We ran DFT-r2SCAN on Ba4Cu2Nd2O9 in No. 118 and found that its m_e*[001] is 1.1 m_e.
We ran DFT-r2SCAN on GaMg3 in No. 221 and found that its mean atoms-in-molecules (AIM) basin volume for Mg is 9.8 Å3 and its mean atoms-in-molecules (AIM) basin volume for Ga is 50.9 Å3.